Compound	System	Theory	Remark	Result
isolated slab with 3 metal-atom layers built from bulk P42/nmc HfO2 in the (101) orientation	Miller indices refer to a 3.6 × 3.6 × 5.2 Å cell, 4 O per 45 Å² cell on each surface replaced by 2 F each	HSE06 on r2SCAN+rVV10 geometries	this method missed its lab check; it may have no barrier to the lower form; only metastable; the k-mesh can miss a band edge	bulk-referenced ionization potential (average of the two surfaces) 11.48 eV
a free-standing (010) film of 6 cation layers cut from polar orthorhombic (Pca21) ZrO2	polar axis c, with 2 × (O replaced by NH) on each face per 27 Å² cell	r2SCAN+rVV10	not checked against measurements; sensitive to the arrangement of H; the k-mesh can miss a band edge	ionization energy averaged over both surfaces 5.61 eV; average electron affinity (EA) of the top and bottom surfaces 1.94 eV; calculated VBM–CBM gap (counting any surface states) 3.67 eV
free-standing Hf0.5Zr0.5O2 slab (parent phase: polar orthorhombic Pca21, orientation: (011), cation layers: 4)	c-axis polarization, plane-by-plane Hf/Zr alternation, 1 extra F⁻ on the + surface and as many F in place of O on the − surface per 37 Å² cell	one-shot HSE06 on r2SCAN+rVV10 orbitals and geometries	this method missed its lab check; the k-mesh can miss a band edge	bulk-referenced ionization potential of the positively polarized surface 9.31 eV; E_vac − E_VBM(bulk) at the negative polar surface 7.44 eV